With r²SCAN+rVV10, we obtain for tetragonal (P4mm) PbTiO3(001) sandwiched between short-circuited Rh(001) electrodes (16 cation planes thick, ending in TiO2 below and PbO above, fcc Rh strained to fit the film, abrupt single-domain model, polarized away from the top interface) (remark: not checked against measurements) an out-of-plane strain at the film centre with respect to bulk constrained to the same in-plane lattice of -2.8 % and an average out-of-plane polar cation–anion displacement in the bulk of 0.41 Å.

Calculations on a wurtzite ZnO(0001) film sandwiched between Ti-terminated TiN(111) electrodes under short-circuit conditions (t = 8 cation layers, B1 TiN strain-matched to the film, single-domain state) with r²SCAN+rVV10 (remark: not checked against measurements; an interface reacted) yield an out-of-plane strain at the film centre with respect to bulk constrained to the same in-plane lattice of 0.2 %.

Calculations on a BaTiO3(001) thin-film capacitor (polar tetragonal P4mm phase) with VN(001) electrodes at zero bias (short circuit) (16 cation planes thick, ending in TiO2 below and BaO above, rock-salt VN strained to fit the film, abrupt single-domain model, polarized toward the top interface) with r²SCAN+rVV10 (remark: not checked against measurements) yield an out-of-plane strain at the film centre with respect to bulk constrained to the same in-plane lattice of 0.0 % and an average out-of-plane polar cation–anion displacement in the bulk of 0.14 Å.

With r²SCAN+rVV10, we obtain for a wurtzite Ga0.67Sc0.33N(0001) film sandwiched between Zr-terminated ZrN(111) electrodes under short-circuit conditions (monodomain film with 8 cation planes, chemically ordered with the minority cation in zigzag chains, lattice mismatch taken up by straining the rocksalt ZrN) (remark: not checked against measurements; an interface reacted) an out-of-plane strain at the film centre with respect to bulk constrained to the same in-plane lattice of 0.7 %.

With r²SCAN+rVV10, we obtain for a shorted capacitor of tetragonal (P4mm) PbZr0.5Ti0.5O3 (001) between Cr(001) electrodes (17 cation planes thick, ending in PbO, ordered alloy, bcc Cr strained to fit the film, abrupt single-domain model) (remark: not checked against measurements) an out-of-plane strain at the film centre with respect to bulk constrained to the same in-plane lattice of 0.4 % and an average out-of-plane polar cation–anion displacement in the bulk of 0.42 Å.

Calculations on a wurtzite Zn0.67Mg0.33O(0001) film sandwiched between Al-terminated IrAl(001) electrodes under short-circuit conditions (film 8 cation planes thick, ordered alloy with zigzag chains of the rarer cation, CsCl-type IrAl electrodes strained to fit it, single polarization domain) with r²SCAN+rVV10 (remark: not checked against measurements; the electrode is strained by up to 6.2%; an interface reacted) yield an out-of-plane strain at the film centre with respect to bulk constrained to the same in-plane lattice of 0.3 %.